Computed values

Hg2Zn3S3Te2 (R3m) by MACE-MPA-0 (machine-learned potential) => lowest zone-center optical phonon frequency (negative if imaginary) 19.55 cm^-1
Ca₂HgF₆ (Immm), +2.4% biaxial strain parallel to (001), zero out-of-plane strain by DFT-PBEsol => lowest zone-center optical phonon frequency (negative if imaginary) 82.28 cm^-1, mean high-frequency relative permittivity 2.719, static refractive index n(0) averaged over directions 1.649
CrFePt₂ (I-4m2) by DFT-PBEsol => lowest zone-center optical phonon frequency (negative if imaginary) 140.0 cm^-1
B₂NP (Pmc2₁) by PET-OMAD-S (machine-learned potential) => lowest zone-center optical phonon frequency (negative if imaginary) 249.9 cm^-1
TaMn4Os (F-43m) by DFT-PBEsol => lowest zone-center optical phonon frequency (negative if imaginary) 100.4 cm^-1
In₂Al₂SbAs₃ (P-4m2), uniaxial [001] strain of +0.75% by MACE-MPA-0 (machine-learned potential) => lowest zone-center optical phonon frequency (negative if imaginary) 42.32 cm^-1
Li₂TeIBr₅ (Cm), uniaxial [100] strain of -1% by PET-OMat-S+D3(BJ) (machine-learned potential) => lowest zone-center optical phonon frequency (negative if imaginary) 57.06 cm^-1
TaCu2In (Fm-3m) by hybrid DFT (HSE06) => lowest zone-center optical phonon frequency (negative if imaginary) 140.3 cm^-1
InB₆P₇ (Imm2) by DFT-PBEsol => lowest zone-center optical phonon frequency (negative if imaginary) 63.68 cm^-1
BeHg2S3 (Imm2) by DFT (r2SCAN) => lowest zone-center optical phonon frequency (negative if imaginary) 23.38 cm^-1, directionally averaged lattice thermal conductivity κ_L at 300 K 1.460 W m⁻¹ K⁻¹, mean phonon thermal conductivity κ_ph at 300 K, excluding phonon-isotope scattering 1.464 W m⁻¹ K⁻¹
Mn2FeGa (P4/mmm) by DFT-PBEsol => lowest zone-center optical phonon frequency (negative if imaginary) 151.9 cm^-1
InTe (Fm-3m), uniaxial [111] strain of -3% by HISS => lowest zone-center optical phonon frequency (negative if imaginary) 74.09 cm^-1
In2Al2N3Sb (Cm) by DFT (r2SCAN) => lowest zone-center optical phonon frequency (negative if imaginary) 54.31 cm^-1
NaBiS2 (I41/amd) by DFT (r2SCAN) => lowest zone-center optical phonon frequency (negative if imaginary) 52.66 cm^-1
CsKAuSb (P21/m), at 2 GPa by DFT-PBEsol => lowest zone-center optical phonon frequency (negative if imaginary) 39.33 cm^-1
H₄SnP₂F₂ (C2/m), (001) biaxial strain, ε = -1% by PET-OMAD-S+D3(BJ) (machine-learned potential) => lowest zone-center optical phonon frequency (negative if imaginary) 51.84 cm^-1
geikielite (MgTiO₃) (R-3) by DFT (r2SCAN) => lowest zone-center optical phonon frequency (negative if imaginary) 226.7 cm^-1, mean high-frequency relative permittivity 4.385, static refractive index n(0) averaged over directions 2.094, linear birefringence (e-ray index minus o-ray index) -0.272; vs expt.: refractive index 2.19 (geikielite (hexagonal), mean index)
Sc₄PAsBi₂ (P2/m), applied [010]–[001] shear of +5.4% by SevenNet-0 (machine-learned potential) => lowest zone-center optical phonon frequency (negative if imaginary) 37.69 cm^-1
HfZnCuAl (F-43m) by DFT-PBEsol => lowest zone-center optical phonon frequency (negative if imaginary) 137.5 cm^-1, λ_ep 0.349, electronic mean free path at T = 300 K 9.122 nm
beta-As2Te3 (R-3m), +0.8% biaxial strain in the (0001) plane by rVV10 => lowest zone-center optical phonon frequency (negative if imaginary) -54.00 cm^-1
In₃GaAs₃Sb (Pmm2) by DFT (r2SCAN) => lowest zone-center optical phonon frequency (negative if imaginary) 42.64 cm^-1
KMgSb (P4/nmm) by DFT (r2SCAN) => lowest zone-center optical phonon frequency (negative if imaginary) 79.40 cm^-1, directionally averaged lattice thermal conductivity κ_L at 300 K 3.784 W m⁻¹ K⁻¹, phonon thermal conductivity κ_ph in the plane normal to c at 300 K 4.899 W m⁻¹ K⁻¹, κ_L along the c axis at 300 K 1.556 W m⁻¹ K⁻¹, mean phonon thermal conductivity κ_ph at 300 K, excluding phonon-isotope scattering 3.853 W m⁻¹ K⁻¹
MgNbIrZn (F-43m) by optB88-vdW => lowest zone-center optical phonon frequency (negative if imaginary) 111.1 cm^-1
Mg₂Pd₂Ga (Immm) by DFT (r2SCAN) (remark: doubtful) => lowest zone-center optical phonon frequency (negative if imaginary) 69.12 cm^-1
Ti₆GaSi (Pm-3) by hybrid DFT (HSE06) => lowest zone-center optical phonon frequency (negative if imaginary) 95.78 cm^-1
KGeBi (R3m) by DFT-PBEsol => lowest zone-center optical phonon frequency (negative if imaginary) 78.32 cm^-1
MgAlGaSnAs4 (I-4), at 4 GPa by hybrid DFT (HSE06) => lowest zone-center optical phonon frequency (negative if imaginary) 68.22 cm^-1
KAgO2 (C2/c), +0.5% biaxial strain in the (001) plane by DFT (r2SCAN) => lowest zone-center optical phonon frequency (negative if imaginary) 97.62 cm^-1, mean high-frequency relative permittivity 3.747, static refractive index n(0) averaged over directions 1.936
PbSi₇ (Cm) by DFT-PBEsol => lowest zone-center optical phonon frequency (negative if imaginary) 41.49 cm^-1
CdZn5S4Te2 (Cm) by DFT-PBEsol => lowest zone-center optical phonon frequency (negative if imaginary) 41.30 cm^-1
CuSi₂P₃ (Imm2), under 12 GPa pressure by DFT-PBEsol => lowest zone-center optical phonon frequency (negative if imaginary) 51.01 cm^-1, directionally averaged lattice thermal conductivity κ_L at 300 K 17.55 W m⁻¹ K⁻¹, mean phonon thermal conductivity κ_ph at 300 K, excluding phonon-isotope scattering 17.80 W m⁻¹ K⁻¹
Ti2RhPtSi2 (P-6m2), on the lattice of Ti2RhPtGa2 by hybrid DFT (HSE06) => lowest zone-center optical phonon frequency (negative if imaginary) 109.7 cm^-1